DFT results

[r²SCAN + T-matrix and Boltzmann transport] zinc-blende SiC, copper-for-silicon substitution, charge state -1, 2 unpaired electrons, free-carrier scattering neglected, defect concentration 1 × 10²⁰ cm⁻³ (remark: this method missed its lab check on dopants that give free carriers; the defect's scattering is probably a little low; leaves out scattering by the defect's spin or reorientation; rough, as its electronic state depends on the k-points; sensitive to a small gap between the defect's levels): mean defect scattering rate of 2 THz phonons = 13 ns⁻¹, mean defect scattering rate of 3 THz phonons = 420 ns⁻¹, mean defect scattering rate of 4 THz phonons = 320 ns⁻¹, mean defect scattering rate of 6 THz phonons = 260 ns⁻¹, mean defect scattering rate of 8 THz phonons = 140 ns⁻¹, mean defect scattering rate of 12 THz phonons = 110 ns⁻¹
[HSE06 (partly with r²SCAN force constants) + T-matrix and Boltzmann transport] ZnInGaO4 (zinc indium gallium oxide) [R3m], lanthanum-for-zinc substitution, ordered model, q = +1, n_def = 1×10²⁰ cm⁻³, without phonon-carrier scattering (remark: the same calculation in r2SCAN missed its lab check on dopants that give free carriers; the defect's scattering is probably a little low; the real, disordered material conducts heat much less well): mean defect scattering rate of 0.5 THz phonons = 0.27 ns⁻¹, mean defect scattering rate of 1 THz phonons = 7.5 ns⁻¹, mean defect scattering rate of 1.5 THz phonons = 160 ns⁻¹, mean defect scattering rate of 2 THz phonons = 210 ns⁻¹